Calculated properties

Crystal; Symmetry; System; Theory; Ionization potential [eV]
S8TiZr3; -; 2D sheet; HISS; 7.39
Se3Sn2Sr; Pmc2_1; (110)-oriented surface, 11.3 Å thick film; r2SCAN; 4.26